1. CaMgCu2P2 in P-3m1, neutral P interstitial, 24-atom cell, from the pure elements: PET-MAD-S 1.6 (machine-learned potential) formation energy 2.01 eV
2. cubic HfNi5 in No. 216: GGA-PBEsol elastic constant C44 109.5 GPa, largest spin moment on one atom 0.123 μB, Poisson's ratio (Hill average) 0.295, longitudinal speed of sound in a polycrystal 5.649 km/s, transverse speed of sound in a polycrystal 3.045 km/s, elastic Debye temperature 443.1 K
3. ScCu4Ga3O8 in P2/m, neutral O vacancy (site 3 of 4), 32-atom cell, from the pure elements: HSE (remark: doubtful: it includes the strain energy of another functional's geometry) formation energy 5.11 eV
4. orthorhombic Ba2CaPd3O6 in No. 69, Ga_Pd (site 2 of 2), 1 in 6: HSE lattice constant a 8.741 Å, lattice constant b 11.75 Å, lattice constant c 15.01 Å, mean distance from the doped site to its 4 nearest neighbours 1.945 Å, change in volume per atom 1.879 %